First-principles data

Pb4Fe3ScO16B4 (#2) by r²SCAN+U+rVV10 -> theoretical band-gap energy 2.47 eV
CuO (#55) by r²SCAN+U -> theoretical band-gap energy 0.84 eV